Q: What does strained cells' levels (r2SCAN, without spin-orbit coupling) give for Ba3ThSe7 (space group Imm2, no. 44)?
A: The electron deformation potential is 3.9 eV.

Q: What does strained cells' levels (r2SCAN, without spin-orbit coupling) give for chalcopyrite BeSnP2?
A: The electron deformation potential is 2.0 eV.

Q: What does strained cells' levels (r2SCAN, without spin-orbit coupling) give for KCu2NbSe4 (space group Ama2)?
A: The electron deformation potential is 1.1 eV.

Task: estimate the strained cells' levels (r2SCAN, without spin-orbit coupling) result for MgZn2Te3 (space group Imm2, no. 44).
Answer: electron deformation potential 5.7 eV

Task: estimate the strained cells' levels (r2SCAN, without spin-orbit coupling) result for Cu2MgSnS4 (space group P-42m, no. 111).
Answer: electron deformation potential 3.3 eV

Task: estimate the strained cells' levels (r2SCAN, without spin-orbit coupling) result for K2AuSb (space group Cmcm).
Answer: electron deformation potential 1.3 eV

Task: estimate the strained cells' levels (r2SCAN, without spin-orbit coupling) result for Cu2Ga2Te3Se (space group C2, no. 5).
Answer: electron deformation potential 6.6 eV

Task: estimate the strained cells' levels (r2SCAN, without spin-orbit coupling) result for MgCdZn2O4 (space group Pc, no. 7) (temperature: 900, bands: hse06, carriers: electrons, doping: 19).
Answer: electron deformation potential 2.4 eV

Q: What does strained cells' levels (r2SCAN, without spin-orbit coupling) give for Sr2SeS (space group R-3m, no. 166)?
A: The electron deformation potential is 3.9 eV.

Q: What does strained cells' levels (r2SCAN, without spin-orbit coupling) give for In6WO12 (space group R-3, no. 148)?
A: The electron deformation potential is 6.8 eV.

Task: estimate the strained cells' levels (r2SCAN, without spin-orbit coupling) result for ZnBeTe2 (space group P-4m2, no. 115).
Answer: electron deformation potential 2.0 eV

Task: estimate the strained cells' levels (r2SCAN, without spin-orbit coupling) result for AgZnInSe3 (space group Cm, no. 8).
Answer: electron deformation potential 4.6 eV

Task: estimate the strained cells' levels (r2SCAN, without spin-orbit coupling) result for In4Se3S (space group Cm, no. 8) (temperature: 900, bands: hse06, carriers: electrons, doping: 19).
Answer: electron deformation potential 3.7 eV

Task: estimate the strained cells' levels (r2SCAN, without spin-orbit coupling) result for Mg4CdTe5 (space group P3m1, no. 156).
Answer: electron deformation potential 3.5 eV

Task: estimate the strained cells' levels (r2SCAN, without spin-orbit coupling) result for CdInSbTe (space group R3m).
Answer: electron deformation potential 6.8 eV

Task: estimate the strained cells' levels (r2SCAN, without spin-orbit coupling) result for Li2MgHfS4 (space group I-4m2, no. 119).
Answer: electron deformation potential 3.3 eV